{"compound": "chromium antimonate (CrSbO4)", "space_group": "I4_1md", "method": "r²SCAN+U", "max. AM spin splitting [eV]": 0.40, "mean altermagnetic band splitting [eV]": 0.073, "energy of the lowest non-altermagnetic order relative to the lowest altermagnetic order [meV per magnetic atom]": 3.2}
{"compound": "Ta3B4", "space_group": "Immm", "method": "GGA-PBE", "mass per unit volume [g/cc]": 13.34, "decomposition energy ΔE_d (compound minus competing phases) [meV/atom]": -5, "crystal binding energy relative to isolated atoms [eV/atom]": 7.83, "DOS at the Fermi level [per eV per atom]": 0.26, "lab value": "density = 13.5 g/cm³ (D7b, orthorhombic)"}
{"compound": "Cu2(PO4)F", "space_group": "C2/c", "method": "r²SCAN", "current spin polarization along the optimal direction [%]": 0.0, "max. AM spin splitting [eV]": 0.00, "mean altermagnetic band splitting [eV]": 0.000, "energy of the lowest non-altermagnetic order relative to the lowest altermagnetic order [meV per magnetic atom]": -2.1}
{"compound": "defect chalcopyrite ZnGa2S4", "space_group": "I-4", "method": "GGA-PBE", "ΔE_f [eV/atom]": -0.7}
{"compound": "Rb2AgF4", "space_group": "Cmce", "method": "r²SCAN", "remark": "the magnetic order is undecided", "net magnetic moment μ [μB/atom]": 0.1}
{"compound": "Fe2OCl2", "space_group": "Fddd", "method": "PBE+U", "net magnetic moment μ [μB/atom]": 0.0}
{"compound": "lead sesquioxide (Pb2O3)", "space_group": "R-3c", "system": "gap: HSE06, wavelength: 589, thickness: 500", "method": "an independent-particle absorption spectrum (r²SCAN, shifted to HSE06's gap)", "Abbe no.": 8.4}
{"compound": "Na4PdSe3", "space_group": "Immm", "method": "HSE", "calculated minimum vertical gap between the valence and conduction bands [eV]": 1.63}
{"compound": "RbLiHfTe3", "space_group": "P21/m", "method": "r²SCAN+rVV10", "mass per unit volume [g/cc]": 5.66, "crystal binding energy relative to isolated atoms [eV/atom]": 3.92}
{"compound": "LiIO4", "space_group": "P2/c", "method": "HSE", "calculated E_g [eV]": 2.9}
{"compound": "Mg2MnCrO6", "space_group": "R3", "method": "r²SCAN+U", "mass per unit volume [g/cc]": 4.39, "decomposition energy ΔE_d (compound minus competing phases) [meV/atom]": 93}
{"compound": "LiFeRuO4", "space_group": "Imma", "method": "r²SCAN", "mass per unit volume [g/cc]": 5.23, "crystal binding energy relative to isolated atoms [eV/atom]": 5.00}